DFT results

1. InAs$_{0.875}$P$_{0.125}$/indium phosphide interface, strained to GaP$_{0.3125}$Sb$_{0.6875}$ (001): HSE06 with spin–orbit coupling CBM of InP relative to InAs$_{0.875}$P$_{0.125}$ 0.407 eV, VBM of InAs$_{0.875}$P$_{0.125}$ relative to InP 0.510 eV, theoretical band gap of InAs$_{0.875}$P$_{0.125}$ 0.445 eV, theoretical band gap of InP 1.362 eV
2. P-3m1 Ag2BaS2(0001) on R-3m BaTiF6(11-20): r2SCAN+rVV10 separation work 0.32 J m-2, shortest nearest-neighbor distance across the interface 2.54 Å, interface dipole -0.10 eV
3. substitutional N on the Ge/Si site at the Ti$_{5}$Si$_{3}$(0001)/Si$_{0.5}$Ge$_{0.5}$(111) interface, 1.88×10¹⁴/cm²: DFT (r2SCAN) (remark: another sort of site lies lower; a lone dopant may differ; an idealized interface; this method failed its lab check) electron barrier height 0.39 eV, SBH for holes 0.21 eV
4. lead sulfide (100) on top of InGaO$_{3}$(11$\bar{2}$0): r2SCAN+rVV10 separation work 1.38 J m-2, shortest nearest-neighbor distance across the interface 2.42 Å, interface dipole -0.20 eV
5. I4/mmm MoSi2(001) on F-43m GaP(110): r2SCAN+rVV10 (remark: this method failed a lab check: work of separation) separation work 1.68 J m-2
6. TaSi2 on InAlAs2(110): r2SCAN with HSE06 band edges (remark: this method failed a lab check: a barrier's change between two contacts on one III–V crystal; this method failed a lab check: a barrier's change between two nitrides or other such compounds on Si or Ge) n-type Schottky barrier 0.44 eV, p-type Schottky barrier 0.92 eV
7. V$_{2}$Se$_{9}$(110)/Rb$_{2}$HgO$_{2}$(001) interface: r2SCAN+rVV10 with HSE06 band edges VBM of V$_{2}$Se$_{9}$ relative to Rb$_{2}$HgO$_{2}$ 0.18 eV, CBM of V$_{2}$Se$_{9}$ relative to Rb$_{2}$HgO$_{2}$ -1.68 eV
8. indium nitride (10$\bar{1}$0)/silicon(110) interface: hybrid DFT (HSE06) (remark: this method missed its lab check) VBM of InN relative to Si -1.56 eV, CBM of InN relative to Si -2.01 eV